Computed values

We ran r²SCAN on r²SCAN+rVV10 geometries on a surface Ru atom (bonded to 9 Ru, and to N of the adsorbate; 0.1 Å above the adsorbate-free surface's top heavy atom) beside intact adsorbed N2 on clean Ru(0001) (adsorbed at an areal density of 0.99/nm²) and found that its ground-state partial charge on Ru from Bader analysis is 0.12 e and its QTAIM charge of Ru in the presence of the core hole, including the hole's charge is -0.16 e. We ran r²SCAN on r²SCAN+rVV10 geometries on a surface Ru atom (bonded to 6 Al and 4 Ru, and to C and Al of the adsorbate; 0.1 Å above the adsorbate-free surface's top heavy atom) beside reacted AlMe2(OiPr) (split into C4H10AlO (on Al and Ru) and CH3 (on Ru)) on clean RuAl(110) surface (adsorbed at an areal density of 1.00/nm²) (remark: other products may be lower) and found that its ground-state partial charge on Ru from Bader analysis is -1.76 e and its QTAIM charge of Ru in the presence of the core hole, including the hole's charge is -1.63 e.